With DFT (r2SCAN), we obtain for indium monoarsenide (P4$_2$/mnm) a calculated smallest direct gap of 0.205 eV. Experiment gives InAs (F-43m) a band gap of 0.35 eV (bulk).

Calculations on PbSnSSe (R3m) (+0.8% biaxial strain parallel to (0001)) with PET-OMat-S (machine-learned potential) yield a volume of 27.6 Å³/atom.

Calculations on BeSiAs$_2$ (Pna2$_1$) with DFT (PBEsol) (remark: without LO-TO splitting) yield a highest zone-center phonon frequency of 541 cm-1.

Calculations on Hf$_6$PtAl$_2$ (P$\bar{6}$2m) (-3% biaxial strain parallel to (11$\bar{2}$0)) with DFT (PBEsol) yield a volume of 19.0 Å³/atom.

Calculations on RuNi$_2$Cu (P$\bar{6}$m2) (+0.5% biaxial strain parallel to (11$\bar{2}$0)) with DFT (r2SCAN) (remark: without LO-TO splitting) yield a highest zone-center phonon frequency of 276 cm-1.

With PET-OMAD-S (machine-learned potential), we obtain for AlB2N3 (P3m1) (at 1.5 GPa) a volume of 7.3 Å³/atom.

Calculations on BaSbAs (Amm2) with DFT (r2SCAN) yield a lattice constant a of 4.501 Å, a lattice constant b of 19.72 Å, a lattice constant c of 4.429 Å, a density of 5.644 g/cm³, a mean distance to the nearest neighbour of 2.972 Å and a shortest distance from Sb to its first shell of neighbours of 2.929 Å.

Calculations on Y2SiGeO7 (P21/m) with SOGGA11 yield a mean electronic relative permittivity of 3.235 and a long-wavelength refractive index (mean over directions) of 1.799.

Calculations on anticotunnite dilithium sulfide with DFT (PBEsol) yield a calculated band gap of 3.75 eV.

Calculations on TaMoN$_2$ (Cmc2$_1$) (in the TaNbN$_2$ lattice) with DFT (PBEsol) yield a density of states within about 0.2 eV of the Fermi level of 0.464 states/eV per atom.

Calculations on TaTiVN$_3$ (P3) with hybrid DFT (HSE06) yield a density of states within about 0.4 eV of the Fermi level of 0.193 states/eV per atom.

With DFT (r2SCAN), we obtain for RbK₂H₂F (I4/mmm, #139) a lattice constant a of 3.989 Å, a lattice constant c of 16.88 Å, a density of 2.284 g/cm³, a mean distance to the nearest neighbour of 2.789 Å, a shortest distance from K to its first shell of neighbours of 2.767 Å and a longest distance from K to its first shell of neighbours of 2.823 Å.

Calculations on A15 V$_3$Pt (+1.5% [110] uniaxial strain) with DFT (PBEsol) yield a density of states within about 0.2 eV of the Fermi level of 1.422 states/eV per atom, an energy relative to the unstrained cell of 2.390 meV/atom and a uniaxial stress, positive in tension of 3.769 GPa.

Calculations on Mg3AuGa3Ge2 (P-62m) with DFT (r2SCAN) yield a phonon-limited resistivity at 300 K of 24.2 μΩ cm.

Calculations on WMoPt$_2$ (I4/mmm) with DFT (PBEsol) yield a bulk modulus of 314 GPa.

With OFR2, we obtain for CuNbAl$_2$ (P4/mmm) a formation energy of -0.37 eV/atom.